DFT results

Ti3TaN (space group Pm-3m, no. 221) | r2SCAN | volume per atom: 14.4 Å³ per atom
TiSi3O8 (space group P3), neutral O vacancy (site 4 of 4), 36-atom cell, from the pure elements | MACE-MPA-0 (machine-learned potential) | formation energy: 5.80 eV
TiWN (space group I4_1md, no. 109), (110)-oriented surface, 4.5 Å thick film | r2SCAN+SOC | WF: 3.73 eV
Mg2Ga (space group P-62m, no. 189), Ca_Mg defect (13-fold site), 1 out of 18 | r2SCAN (remark: doubtful) | density of states within about 0.4 eV of the Fermi energy: 0.297 states/eV per atom
Ca2CdI6 (space group C2/m, no. 12), neutral V_Ca defect, calculated in a cell of 27 atoms | r2SCAN0 | theoretical largest energy gap near the Fermi level: 2.216 eV | theoretical HOMO-LUMO energy gap ΔE_HL: 2.023 eV | net spin magnetization integrated over the cell: 2 Bohr magnetons | maximum local spin moment: 0.388 Bohr magnetons
CaAg3Ga2 (space group P6/mmm, no. 191), neutral Ga_Ag defect, calculated in a cell of 36 atoms | PBEsol | density of states within about 0.4 eV of the Fermi energy: 0.391 states/eV per atom
Ta2CrSe6 (space group C2/m, no. 12), 2D sheet, N = 2 layers | LDA | magnetic moment: 0.27 μB per atom
Cd2Zn2Se3Te (space group Pm, no. 6), neutral Te_i defect, calculated in a cell of 32 atoms | CAM-B3LYP | theoretical largest energy gap near the Fermi level: 3.970 eV | theoretical HOMO-LUMO energy gap ΔE_HL: 3.970 eV
CaCuO2 (space group Cmcm, no. 63), (001)-oriented surface, 5.7 Å thick film | r2SCAN+D3(BJ)-ATM | WF: 3.63 eV
TiNb2Mo3 (space group Amm2, no. 38) | r2SCAN+D3(BJ) | density of states within about 0.2 eV of the Fermi energy: 0.942 states/eV per atom
ZrNi2Ge3 (space group I4/mmm, no. 139), (101)-oriented surface, 7.7 Å thick film | SOGGA | WF: 4.70 eV
Hf2ZrTiN4 (space group P3m1), S substituting for N (next to 6 Hf), 1 in 16 | rev-vdW-DF2 | density of states within about 0.4 eV of the Fermi energy: 0.312 states/eV per atom
SiN2 (space group Pa-3, no. 205), Be_N defect, 1 out of 32 | N12 | theoretical largest energy gap near the Fermi level: 2.355 eV | theoretical HOMO-LUMO energy gap ΔE_HL: 0.000 eV
Ca2MgO3 (space group Immm), (001) surface, 14.6 Å film | r2SCAN+D4 | theoretical band gap: 2.47 eV
Fe3Pt6MnNi2 (space group C2/m, no. 12) | PBEsol (remark: not the ground state) | theoretical band gap: 0.00 eV
BaAu2ZnIn (space group I-4m2, no. 119), (100)-oriented surface, 6.7 Å thick film | vdW-DF3-opt2 | theoretical band gap: 0.00 eV
Ba2Zn2GeSn (space group P-6m2, no. 187) | HSE06 | density of states within about 0.4 eV of the Fermi energy: 0.204 states/eV per atom
K2TiF5 (space group Immm), (100) surface, 6.0 Å film | r2SCAN | magnetic moment: 0.12 μB per atom
Ca3InO (space group Pm-3m), Na substituting for Ca, 16.7% Na | PBEsol | density of states within about 0.4 eV of the Fermi energy: 0.496 states/eV per atom
Ca2HfIr3 (space group P6_3/mmc, no. 194) | PBEsol | density of states within about 0.4 eV of the Fermi energy: 0.649 states/eV per atom
AuZn4Ga (space group P4/mmm, no. 123) | PET-OMat-S (machine-learned potential) | C44: 37.46 GPa | polycrystalline Poisson's ratio ν (Hill average): 0.392
BaCu2In (space group R-3m, no. 166) | LDA (remark: doubtful: it includes the strain energy of another functional's geometry) | formation energy: -0.14 eV/atom
Zr2AgS4 (space group I41/amd), neutral S vacancy, 28-atom cell | HSE12s | density of states within about 0.4 eV of the Fermi energy: 0.366 states/eV per atom
Sc3Pt4In (space group R-3m, no. 166), (10-10)-oriented surface, 5.3 Å thick film | HSE06 | theoretical band gap: 0.00 eV